monoclinic AuSbTe2O8 (space group P2) | GGA-PBEsol | lattice constant a: 5.206 Å | lattice constant b: 6.569 Å | lattice constant c: 5.382 Å | density: 6.510 g/cm³ | mean distance to the nearest neighbour: 1.963 Å | β of the conventional cell: 103.4 °